Simulation summary

crystal	system	theory	remark	result
AlHMe2 adsorbed on bare α-Al2O3(0001)	coverage 0.73 per nm², reacted: split into AlCH3 (on O), H (on Al) and CH3 (on Al), 1 Al-H and 1 Al-C bonds opened	HSE06-D3//r²SCAN+rVV10	not checked against measurements; counts from the monomer, though the vapour can be largely dimers	reactive adsorption energy from the gas (negative if exothermic) -4.56 eV
C$_{4}$H$_{4}$O$_{4}$(2−) (solvent: water)	singlet; ligand, in any protonation state: succinate	B3LYP-D4/C-PCM with no outer waters	-	zero-point energy 209.6 kJ/mol
the reaction Ru(CH2CHCH2)(CH2CCH2)* → Ru(CH2CHCH2)* + CH2CCH2* on Ru(0001)	-	harmonic transition-state theory on optB88-vdW//rev-vdW-DF2	the same calculation in rev-vdW-DF2 missed its lab check on barriers	log10 of the forward rate constant in s⁻¹ (200 °C) 10.2; log10 of the forward rate constant in s⁻¹ (300 °C) 10.8; log10 of the forward rate constant in s⁻¹ (400 °C) 11.3; log10 of the backward rate constant in s⁻¹ (300 °C, per site at unit coverages) 10.3
L12 Al$_{3}$Sc	Y dopant on an Al site (Y$_\text{Al}$)	PBEsol	not checked against measurements	change in formation energy at a hydrostatic volume change of -1.5% 166 meV; change in formation energy at a hydrostatic volume change of +1.5% -163 meV; change in formation energy at -2% biaxial strain in the (001) plane in the most favourable orientation 313 meV; change in formation energy at +2% biaxial strain in the (001) plane in the most favourable orientation -380 meV; change in formation energy at -1% strain under uniaxial stress along [100] in the most favourable orientation 60 meV; change in formation energy at +1% strain under uniaxial stress along [100] in the most favourable orientation -77 meV
wurtzite AlN with Mg on 4.17% of the cation sites and V on 2.08% of the cation sites	stress-free, one quasi-random Al45Mg2VN48 cell	r²SCAN+rVV10	-	mean Bader charge of Al 2.50 e; mean Bader charge of Mg 1.69 e; mean Bader charge of V 2.02 e; mean Bader charge of N -2.46 e
otherwise unpassivated Si(001)-2×1 surface	band of the rock of SiH2 bonded to Ge and Si (mixed with the motion of the slab's own bonds; one mode per cell) at the reacting site before the step SiH2* → SiH* + H* (bridging neighbouring atoms of two dimers in one row (Si and Ge)), 2.4 nm² supercell	PBEsol	not checked against measurements	infrared intensity (per cell, field normal to the surface) 0.5 km/mol
gas-phase dissociation SiMe(OSiH3) → SiMe + SiH3O	-	PBE0-D3(BJ)//ωB97X-D3(BJ)	not checked against measurements	bond dissociation energy at 0 K 5.17 eV
the gas-phase dissociative ionization e⁻ + PMe2(NHtBu) → PMe2⁺ + NHtBu + 2 e⁻	-	r²SCAN-D4//ωB97X-D3(BJ)	not checked against measurements	thermochemical threshold energy at 0 K 10.96 eV
non-crystalline In–Ga–Zn oxide with [In]:[Ga]:[Zn] = 3:1:2	O atom (neighbours Zn at 1.90 Å (which has 4 O), In at 2.05 Å (5 O), In at 2.06 Å (6 O)), quenched sample no. 1, free of defects, convolved with a 1 eV broadening function, energies calibrated on the observed peak of ZnO	r²SCAN with half a core hole	not checked against measurements; a learned potential made the glass	peak cross-section of the O K-edge absorption (1st of 5 peaks) 1.03 Mb; peak cross-section of the O K-edge absorption (2nd of 5 peaks) 0.75 Mb; peak cross-section of the O K-edge absorption (3rd of 5 peaks) 0.79 Mb; peak cross-section of the O K-edge absorption (4th of 5 peaks) 0.75 Mb; peak cross-section of the O K-edge absorption (5th of 5 peaks) 0.50 Mb
the aqueous cleavage of the Si-C bond of Si(OH)3-CH2Cl (a cluster model of a low-k film, as made or after a plasma) by F⁻	3 further explicit waters, etchant at 1 mol/L, associative path	ωB97M-V/SMD//B3LYP-D4	this method missed its lab check; the change with temperature is unreliable	Gibbs energy barrier at 80 °C (largest rise from the reactants or any minimum reached first) 135.9 kJ/mol; log10 of the Eyring rate per bond in s⁻¹ (80 °C, 1 mol/L of etchant) -7.2
gaseous Se2	name: diselenium	ωB97M-V//ωB97X-D3(BJ)	-	Se 4p share of the extra electron's orbital in the relaxed anion 98 %; root-mean-square radius of the extra electron's orbital in the relaxed anion 2.0 Å
a regular Hf-O bond near the interface of amorphous HfO2 on amorphous InGa3Zn2O8	3.0 Å into the amorphous HfO2 from interface 1, total charge 0, reaction: Hf-O + H2O → Hf-OH + H-O	r²SCAN+rVV10	one path at one site in one model; a route with other bond changes is lower; may include a change elsewhere in the stack; the products have a lower arrangement; not checked against measurements	reverse barrier 0.79 eV